Calculated properties

InYZn (P-62m); PET-MAD-S 1.6 (machine-learned potential); ΔHf: -0.56 eV atom⁻¹
WTiCSi (R3m); RPA@r2SCAN; ΔHf: -0.32 eV atom⁻¹
Ti₂Fe₂Rh₂SiAl (P4̄m2); DFT (PBEsol); ΔHf: -0.79 eV atom⁻¹
Sc₂H₂ClBr₃ (P3m1); rev-vdW-DF2; ΔHf: -1.62 eV atom⁻¹
Cu₃AsS₃Se (Amm2); HSE06 hybrid DFT (remark: doubtful: it includes the strain energy of another functional's geometry); ΔHf: -0.26 eV atom⁻¹
In₆AgAuNi₄ (P2/m); DFT (PBEsol); ΔHf: -0.14 eV atom⁻¹
CuPt₈ (I4/mmm); HSE06 hybrid DFT; ΔHf: -0.09 eV atom⁻¹
SnIn₇Ba₂ (P4̄m2); DFT (PBEsol); ΔHf: -0.41 eV atom⁻¹
Bi8TeSe3O2 (Pm); rev-vdW-DF2; ΔHf: -0.39 eV atom⁻¹
In₂AlMnCa (P4/mmm); rMS-RPBEl (remark: not the ground state; doubtful); ΔHf: 0.01 eV atom⁻¹
FeIr4Cd3 (P4/mmm); r2SCAN-L; ΔHf: 0.21 eV atom⁻¹
Ni₄Pt₄MnFe (P4mm); HSE06 hybrid DFT (remark: not the ground state); ΔHf: -0.39 eV atom⁻¹
Sn₄ReTa₃W₄ (Amm2); DFT (PBEsol); ΔHf: 0.04 eV atom⁻¹
Al₄BaO₇ (C2/c); MACE-MPA-0 (machine-learned potential); ΔHf: -3.20 eV atom⁻¹
PtSnMoSe6 (P3m1); HSE06 hybrid DFT (remark: doubtful: it includes the strain energy of another functional's geometry); ΔHf: -0.35 eV atom⁻¹
Cu₃Rh₅ (Cmmm); GAM; ΔHf: 0.09 eV atom⁻¹